| crystal | symmetry | experiment | functional | remark | result |
|---|---|---|---|---|---|
| LaCuO3(10-14) deposited on aluminum phosphide (110) | - | - | r2SCAN+rVV10 | this method failed a lab check: work of separation | interface separation energy 3.20 J/m2 |
| IrPtBe4 | F222 | - | r2SCAN meta-GGA | - | volume 10 Å^3/atom |
| corundum-type indium(III) oxide | R-3c | band gap 3.0 eV (corundum type, approximate) | r2SCAN meta-GGA | - | computed electronic band gap 1.8 eV |
| magnesium(0001)/potassium telluride (111) interface | - | - | r2SCAN+rVV10 with HSE06 band edges | this method failed a lab check: a barrier's change between two metals on one substrate | n-type Schottky barrier 1.43 eV; p-type Schottky barrier 1.35 eV |
| GaSb0.6875P0.3125/Si0.09375Ge0.78125Sn0.125 interface grown on In0.35Ga0.65As(110) | - | - | HSE06+SOC | this method failed a lab check: barrier for electrons | conduction band offset (Si0.09375Ge0.78125Sn0.125 relative to GaSb0.6875P0.3125) -0.410 eV |
| titanium(0001) coating on scandium oxide (110) | - | - | r2SCAN+rVV10 with HSE06 band edges | - | n-type Schottky barrier 1.10 eV |
| Nb on AlAs(001) | - | - | r2SCAN with HSE06 band edges | this method failed a lab check: a barrier's change between two contacts on one III–V crystal; this method failed a lab check: a barrier's change between two nitrides or other such compounds on Si or Ge | n-type Schottky barrier 0.881 eV; p-type Schottky barrier 1.11 eV |
| potassium telluride (111)/gold(I) bromide (001) | - | - | r2SCAN+rVV10 with HSE06 band edges | - | valence band offset (K2Te relative to AuBr) 1.03 eV; conduction band offset (K2Te relative to AuBr) 1.31 eV |
| P63mc AlN(10-10) on Fm-3m MgO(100) | - | the interface of AlN with MgO: valence band offset 0.2 eV (AlN's edge is the higher, film, XPS), conduction band offset 1.5 eV (MgO's edge is the higher, film, XPS) | r2SCAN+rVV10 with HSE06 band edges | - | valence band offset (AlN relative to MgO) 1.26 eV; conduction band offset (AlN relative to MgO) 0.210 eV |
| Pm-3m KZnF3(110) on F-43m SiGe(110) | - | - | r2SCAN+rVV10 | - | interface separation energy 1.51 J/m2; shortest interfacial contact distance 1.66 Å; interfacial dipole -0.207 eV |
| barium telluride (100) deposited on lutetium oxide (100), coincidence cell 2 | - | - | r2SCAN+rVV10 | - | interface separation energy 1.26 J/m2; shortest interfacial contact distance 2.39 Å; interfacial dipole 0.572 eV |
| calcium titanate (100)/CsS(101) | - | - | r2SCAN+rVV10 with HSE06 band edges | - | valence band offset (CaTiO3 relative to CsS) -1.30 eV; conduction band offset (CaTiO3 relative to CsS) -0.0805 eV |